{"formula": "isolated Cu adatom on W(110) with 25% Sn in the top layer", "xc": "RPBE", "remark": "the same calculation in r2SCAN+rVV10 missed its lab check on metal adatoms; the added element's arrangement is assumed", "adatom adsorption energy, E_ads = E(slab+atom) − E(slab) − E(atom) [eV]": -2.763}
{"formula": "single Ru adatom on a pseudomorphic Al monolayer on Ru(0001)", "xc": "RPBE", "remark": "the same calculation in r2SCAN+rVV10 missed its lab check on metal adatoms; the added element's arrangement is assumed", "adatom adsorption energy, E_ads = E(slab+atom) − E(slab) − E(atom) [eV]": -4.970}